First-principles data

r²SCAN gives PbSnO$_3$ [R$\bar{3}$] (fixed CdSnO$_3$ cell) (remark: without LO-TO splitting) a top optical phonon of 678 cm-1.

r²SCAN gives ScGaN$_2$ [R3m] (remark: without LO-TO splitting) a top optical phonon of 707 cm-1.